compound & symmetry & system & functional & remark & orientationally averaged effective hole mass (harmonic average) [m₀] \\
\hline
Mg3N2O8 & P21/c, monoclinic & -1% strain applied along the [001] axis & PBE & doubtful & 6.512 \\